Computed values

## bixbyite In2O3 (space group Ia-3), substitutional Sc on the In site (Sc_In), charge +1, spin 1/2, on the In site with 6 O at a mean 2.19 Å, about C1 symmetry, nucleus: In with 6 O at 2.13 to 2.30 Å, 4.87 Å from the atom with the most spin
HSE06 results
remark: the isotropic part lacks core polarization
indium-115 isotropic HFC constant: -52.8 MHz
axial hyperfine parameter b for indium-115 (with A∥ = a + 2b): 1.10 MHz

## InGaZnO4 (space group P2/m), Se on O's site, Ga and Zn ordered in rows, charge +3, spin 1/2, on the O site with 1 Ga and 3 In at a mean 2.15 Å, about C1 symmetry, nucleus: In with 6 O at 2.14 to 2.22 Å, 4.19 Å from the atom with the most spin
DD-PBE0 on HSE06 geometries results
remark: this charge is never the stable one; the isotropic part lacks core polarization
indium-115 isotropic HFC constant: 40.1 MHz
axial hyperfine parameter b for indium-115 (with A∥ = a + 2b): 7.88 MHz